Within DFT-PBEsol, the (110) surface of BaLa8Ir4 in C2/m (8.2 Å film) is found to have a surface energy of 0.82 J/m2.

Within DFT-PBEsol, a (100)-oriented tetragonal RuNiCuAl₂ surface in I4mm (film 7.4 angstroms in thickness) is found to have a surface energy of 2.55 J/m2.

Within PET-OMAD-S (machine-learned potential), a (101̄0)-oriented hexagonal Ca₃AuSn₃Ge₂ surface in P6̄2m (film 19.6 angstroms in thickness) is found to have a surface energy of 0.57 J/m2.

a (100)-oriented monoclinic Cu₂In₂Sb surface in C2/m (film 8.6 angstroms in thickness) was studied in optB86b-vdW (remark: doubtful: it includes the strain energy of another functional's geometry), where its surface energy equals 0.61 J/m2.

The (100) surface of SrCu2Si2 in I4/mmm (6.2 Å film) was studied in r²SCAN+D3(BJ)-ATM+SOC (remark: doubtful: it includes the strain energy of another functional's geometry), where its surface energy equals 1.37 J/m2.

Within DFT (LDA), a (101̄0)-oriented trigonal LiRhS₂ surface in P3̄m1 (film 9.3 angstroms in thickness) (remark: doubtful: it includes the strain energy of another functional's geometry) is found to have a surface energy of 1.12 J/m2.

The (100) surface of MoCo2Pt in I-4m2 (3.7 Å film) was studied in DFT-PBEsol, where its surface energy equals 2.91 J/m2.

a (001)-oriented monoclinic MgSnSi₂O₆ surface in C2/c (film 10.3 angstroms in thickness) was studied in SevenNet-l3i5 (machine-learned potential), where its surface energy equals 0.62 J/m2.

Within DFT-PBEsol, a (101)-oriented tetragonal Ca₃W₂N₆ surface in I4/mmm (film 7.6 angstroms in thickness) is found to have a surface energy of 1.07 J/m2.

a (112̄0)-oriented trigonal NbWSi₂C₄ surface in P3m1 (film 7.8 angstroms in thickness) was studied in r²SCAN+SOC (remark: doubtful: it includes the strain energy of another functional's geometry), where its surface energy equals 1.94 J/m2.

a (112̄0)-oriented trigonal In₄P₃As surface in P3m1 (film 6.3 angstroms in thickness) was studied in HISS (remark: doubtful: it includes the strain energy of another functional's geometry), where its surface energy equals 0.70 J/m2.

a (110)-oriented tetragonal CeSi₂ surface in I4₁/amd (film 7.1 angstroms in thickness) was studied in DFT-r2SCAN, where its surface energy equals 1.01 J/m2.

Within DFT-PBEsol, a (101̄0)-oriented trigonal In₂GaAs₂Sb surface in P3̄m1 (film 3.4 angstroms in thickness) is found to have a surface energy of 0.72 J/m2.

a (110)-oriented tetragonal Ni₃Ga₂Al surface in P4/mmm (film 6.1 angstroms in thickness) was studied in DFT-r2SCAN, where its surface energy equals 1.40 J/m2.

Within MACE-MPA-0 (machine-learned potential), a (010)-oriented orthorhombic CaMg₅Ag₂ surface in Immm (film 13.0 angstroms in thickness) is found to have a surface energy of 0.66 J/m2.

Within DFT-HSE06, a (100)-oriented triclinic SnHgS₂ surface in P1̄ (film 11.2 angstroms in thickness) (remark: doubtful: it includes the strain energy of another functional's geometry) is found to have a surface energy of 0.15 J/m2.

Within EAM (force field), a (001)-oriented tetragonal Co₂Ni₃ surface in I4/mmm (film 17.5 angstroms in thickness) is found to have a surface energy of 2.44 J/m2.

a (110)-oriented cubic MgAgP surface in F4̄3m (film 8.6 angstroms in thickness) was studied in DFT-HSE06, where its surface energy equals 0.70 J/m2.

Within N12, the (110) surface of AgCu2Zn3 in P4/mmm (8.0 Å film) (remark: doubtful: it includes the strain energy of another functional's geometry) is found to have a surface energy of 1.27 J/m2.

Within HSE12s, the (10-10) surface of TiTa2Mo6 in P-31m (13.3 Å film) (remark: doubtful: it includes the strain energy of another functional's geometry) is found to have a surface energy of 3.10 J/m2.

a (112̄0)-oriented rhombohedral AgCu₃Al₃ surface in R3m (film 6.9 angstroms in thickness) was studied in DFT-HSE06 (remark: doubtful: it includes the strain energy of another functional's geometry), where its surface energy equals 1.05 J/m2.

a (010)-oriented monoclinic Zr₂CoGa surface in P2₁/m (film 7.5 angstroms in thickness) was studied in r²SCAN+rVV10, where its surface energy equals 2.10 J/m2.

The (010) surface of Cs2NH5 in Cm (8.8 Å film) was studied in PET-MAD-S 1.6+D3(BJ) (machine-learned potential), where its surface energy equals 0.17 J/m2.

a (110)-oriented tetragonal TaPd surface in P4/nmm (film 7.0 angstroms in thickness) was studied in DFT-PBEsol, where its surface energy equals 2.34 J/m2.

The (100) surface of Fe2Co2Ni in I4mm (7.4 Å film) was studied in HSEsol (remark: doubtful: it includes the strain energy of another functional's geometry), where its surface energy equals 2.47 J/m2.

The (11-20) surface of W2RuNi2Si4 in P3m1 (3.9 Å film) was studied in r²SCAN+rVV10, where its surface energy equals 2.13 J/m2.

Within MEAM (force field), the (010) surface of NiTi in Pnma (8.1 Å film) is found to have a surface energy of 2.52 J/m2.

Within HISS+SOC, the (010) surface of InGa4NAs4 in Cm (5.9 Å film) (remark: doubtful: it includes the strain energy of another functional's geometry) is found to have a surface energy of 0.64 J/m2.

a (110)-oriented cubic SrCaPtAu surface in F4̄3m (film 7.6 angstroms in thickness) was studied in PET-OMAD-S (machine-learned potential), where its surface energy equals 0.61 J/m2.

Within DFT (LDA), the (001) surface of CsF2 in I4/mmm (17.8 Å film) (remark: doubtful: it includes the strain energy of another functional's geometry) is found to have a surface energy of 0.22 J/m2.

The (001) surface of VW5Mo6 in Immm (19.9 Å film) was studied in r²SCAN+SOC (remark: doubtful: it includes the strain energy of another functional's geometry), where its surface energy equals 3.26 J/m2.

Within DFT-HSE06, a (010)-oriented orthorhombic Sr₃Mg₂Au₃Sn surface in Amm2 (film 20.2 angstroms in thickness) (remark: doubtful: it includes the strain energy of another functional's geometry) is found to have a surface energy of 0.78 J/m2.